First-principles data

formula & space group & case & theory & remark & result \\
\hline
SrSnO3 with the perovskite structure & - & (110) film at 0% biaxial strain, space group Pnma, pseudocubic axes a ≤ b & PBEsol on r2SCAN+rVV10 geometries & not checked against measurements; functionals give different space groups & average a-axis dynamical effective charge of strontium 2.50 e; avg. Sr Born effective charge (BEC, bb component) 2.55 e; mean Z*cc(Sr) 2.54 e; average a-axis dynamical effective charge of tin 4.29 e; avg. Sn Born effective charge (BEC, bb component) 4.28 e; mean Z*cc(Sn) 4.28 e \\
Hf(OEt)4 adsorbed on TiN(111), with a full layer of O in the places of the next N & - & coverage 0.68 per nm², reacted: split into HfC6H15O3 (on O) and C2H5O (on Ti), 1 Hf-O bond opened & vdW-DF2 & not checked against measurements; an idealized termination; counts from the monomer, though the vapour can be largely dimers; other products may be lower & reactive chemisorption energy, gas-phase reference (negative = exothermic) -2.97 eV \\
tungsten (W) & No. 229 & random distribution of interstitial nitrogen, 6.0 per 100 lattice sites & DFT (PBEsol) & - & typical nearest-neighbour N–N separation 4.09 Å; typical nearest-neighbor distance from N to W 1.94 Å; typical nearest-neighbour W–W separation 2.67 Å \\
amorphous InGaZnO4 of low density (5.24 g/cm³) & - & Ga atom (bonded to 4 O; 3.40 Å from the defect) at interstitial H (charge +1; as a hydroxyl; nearest metals In at 2.4 Å, In at 2.6 Å, Ga at 2.9 Å, Ga at 3.0 Å and Zn at 3.2 Å) & LAK on r2SCAN geometries & such values missed their lab check; a learned potential made the glass & C_Q (e²qQ/h) of ⁷¹Ga 24.0 MHz \\